the reaction Ni(CH2CHCH2)2* → Ni(CH2CHCH2)(CH2CHCH)* + H* on Ni-terminated δ-Ni2Si(100) (axes b < a < c) precovered with 7.6 H per nm² (1.05 nm² cell) was studied in r2SCAN+rVV10//rev-vdW-DF2 (remark: the same calculation in rev-vdW-DF2 missed its lab check on clean surfaces' barriers; the layer rearranges into a higher form than its reference, and a lower one may exist), where its activation barrier from the adsorbed reactant equals 0.78 eV and its energy of the transition state relative to the gas-phase reactant equals -1.82 eV. Within optB88-vdW//rev-vdW-DF2, the reaction Al(N(CH3)2)(hfac)* → Al(hfac)* + N(CH3)2* on Al/Cu-terminated θ-CuAl2(101) (hfac: hexafluoroacetylacetonate) (remark: the same calculation in rev-vdW-DF2 missed its lab check) is found to have an activation barrier from the adsorbed reactant of 1.06 eV. Within r2SCAN+rVV10//rev-vdW-DF2, the reaction Rh(CH2CHCHCH2)(Cp)* → Rh(Cp)* + CH2CHCHCH2* on Rh(111) precovered with 5.7 NH per nm² (1.57 nm² cell) (remark: the same calculation in rev-vdW-DF2 missed its lab check on clean surfaces' barriers; an adsorbate's ring lies on the surface, and has nearly left its metal; an adsorbed state may be short-lived; the barrier may be too high, as the path starts above the reactants' lowest state; the saddle has no imaginary mode on a rigid slab; DFT didn't follow the whole path; the slab's lower magnetic state isn't used) is found to have an activation barrier from the adsorbed reactant of 1.00 eV. Within r2SCAN+rVV10//rev-vdW-DF2, the dissociation of adsorbed Ni(CH2CHCH2)2 into adsorbed Ni(CH2CHCH2)(CH2CHCH) and H on Al/Ni-terminated NiAl(110) with 12.8 preadsorbed Al atoms per nm² (0.94 nm² cell) (remark: the same calculation in rev-vdW-DF2 missed its lab check on clean surfaces' barriers; the surface itself rearranges) is found to have an activation barrier from the adsorbed reactant of 0.96 eV and an energy of the transition state relative to the gas-phase reactant of -1.09 eV.